At the DFT (PBEsol) level, Sr₂CdO₃ [Imm2] shows an electron effective mass m* of 0.31 m_0.
At the HISS level, ordered Cd₀.₇₅Hg₀.₂₅S₀.₅Se₀.₅ [R3m] shows an electron effective mass m* of 0.12 m_0.
According to r2SCAN meta-GGA, ordered ZnS₀.₈Te₀.₂ [R3m] has an electron effective mass m* of 0.18 m_0.
At the DFT (PBEsol) level, Ag₂CdSiSeTe₃ [Cm] (remark: doubtful: the gap is so narrow that the bands may be inverted) shows an electron effective mass m* of 0.06 m_0.
According to r2SCAN meta-GGA, SnGeSe4 [P-42c] has an electron effective mass m* of 0.19 m_0.
According to mBJ, ordered PbS₀.₂₅Se₀.₅Te₀.₂₅ [Pmm2] (remark: doubtful) has an electron effective mass m* of 0.23 m_0.
According to WC, Ca₂GeSe₃ [P3̄m1] has an electron effective mass m* of 0.23 m_0.
At the HSE06 hybrid DFT level, LiLuC [F-43m] shows an electron effective mass m* of 0.77 m_0.
At the SCAN level, GaAl₅PAs₅ [P3m1] (remark: doubtful) shows an electron effective mass m* of 0.14 m_0.
At the OFR2 level, RbNaMgCl4 [I4mm] shows an electron effective mass m* of 0.43 m_0.
At the HSE06 hybrid DFT level, BaPb₂SnTe₄ [P2/m] (remark: doubtful) shows an electron effective mass m* of 0.14 m_0.
At the DFT (PBEsol) level, Sc₅GaN₆ [Pmmm] (remark: doubtful: the gap is so narrow that the bands may be inverted) shows an electron effective mass m* of 0.19 m_0.
According to r²SCAN+D3(BJ), BeLiVO₄ [I4̄] has an electron effective mass m* of 3.81 m_0.
According to r2SCAN meta-GGA, ordered In₀.₆Al₀.₄P₀.₈Sb₀.₂ [Imm2] has an electron effective mass m* of 0.14 m_0.
At the HSE06 hybrid DFT level, ordered In₀.₇₅Al₀.₂₅As₀.₂₅Sb₀.₇₅ [Cm] shows an electron effective mass m* of 0.04 m_0.
According to r²SCAN+SOC, In3AsS2Se4 [Cm] (remark: doubtful) has an electron effective mass m* of 0.55 m_0.
At the HSE06 hybrid DFT level, Ba2HFI2 [P-4m2] shows an electron effective mass m* of 0.50 m_0.
According to DFT (PBEsol), ordered In₀.₂₅Ga₀.₇₅S [Pm] (remark: doubtful) has an electron effective mass m* of 0.33 m_0.
According to DFT-LDA, ordered Sc₀.₂Al₀.₈N [I4̄m2] has an electron effective mass m* of 0.46 m_0.
At the DFT (PBEsol) level, CsNaMg2As2 [P4mm] shows an electron effective mass m* of 0.13 m_0.
According to SOGGA, Ag2RbPS4 [I-42m] has an electron effective mass m* of 0.23 m_0.
At the r2SCAN meta-GGA level, RbScTe₂ [R3̄m] shows an electron effective mass m* of 0.66 m_0.
At the r2SCAN meta-GGA level, Ba₂SrIn₃Sn₃H₃ [R3] (remark: doubtful) shows an electron effective mass m* of 0.05 m_0.
According to LMBJ, B2NP [I-42d] has an electron effective mass m* of 0.41 m_0.